Calculated properties

germanium (100) surface in the 2×1 reconstruction with one chlorine atom at each end of every dimer, etch step (*Ge)2(*GeCl)GeCl + H2O(g) + H2O(g) → (*Ge)2(*GeCl)Ge(OH) + HCl(g) + H2O(g) (H2O replacing Cl, with a second H2O as the proton's relay), cell area 1.28 nm² by transition-state theory on r²SCAN+rVV10 (remark: this method missed its lab check on barriers; a higher saddle may lie on the way; a lower path may exist; the products lie above the transition state; the saddle may be that of another motion) => log10 k (k in s⁻¹, reaction from the adsorbed state, 25 °C) -2.9, log10 k (k in s⁻¹, reaction from the adsorbed state, 250 °C) 3.1, log10 k (k in s⁻¹, reaction from the adsorbed state, 600 °C) 6.2
otherwise hydrogen-covered silicon (001)-(2×1) surface, reaction GeH3CH3(g) → GeH2CH3* + H* (dissociative adsorption) at the two atoms of one dimer (bare Si and bare Si), 2.36 nm² supercell by transition-state theory on HSE06-D3(BJ)//r²SCAN+rVV10 (remark: r2SCAN+rVV10 missed its lab check on barriers) => log10 of the surface reaction rate constant in s⁻¹, starting from the adsorbed state, at 800 °C 10.7, log10 of the surface reaction rate constant in s⁻¹, starting from the adsorbed state, at 1000 °C 10.9
HfF4(100) with one added HfF4 unit, ligand transfer F* + Si(CH3)4 → CH3* + SiF(CH3)3, which hands CH3 to the added Hf atom (originally bonded to 6 F), 1.52 nm² supercell by transition-state theory on HSE06-D3(BJ)//r²SCAN+rVV10 (remark: r2SCAN+rVV10 missed its lab check on barriers) => log10 of the surface reaction rate constant in s⁻¹ at 150 °C, from the adsorbed state -6.2, log10 of the surface reaction rate constant in s⁻¹ at 250 °C, from the adsorbed state -2.7, log10 of the surface reaction rate constant in s⁻¹ at 350 °C, from the adsorbed state -0.3
dimerized Si0.5Ge0.5(100)-(2×1) with all dimer atoms singly capped by hydrogen, etch step (*Ge)2(*GeH)Si(OH) + H2O(g) + H2O(g) → (*Ge)(*GeH)Si(OH)2 + *GeH + H2O(g) (H2O breaking the Si-Ge back bond, with a second H2O as the proton's relay), reacting Si: initial d(Si-O) = 1.66 Å, d(Si-Ge) = 2.39, 2.39, 2.46 Å, 2.39 Å bond broken, 1.22 nm² supercell by transition-state theory on rev-vdW-DF2//r²SCAN+rVV10 (remark: r2SCAN+rVV10 missed its lab check on barriers; one random arrangement of the alloy) => log10 k (k in s⁻¹, reaction from the adsorbed state, 25 °C) -9.0, log10 k (k in s⁻¹, reaction from the adsorbed state, 250 °C) -0.5, log10 k (k in s⁻¹, reaction from the adsorbed state, 600 °C) 4.1